DFT results

RPBE run on C sitting interstitially at the (101) twin boundary in TiSi2 (C54 structure), one solute atom per 0.80 nm², with a the shortest axis and c the longest (remark: not checked against measurements) finished: segregation energy for the energetically preferred site, interstitial solute in bulk TiSi2 as reference (negative = stable segregation) = -1.00 eV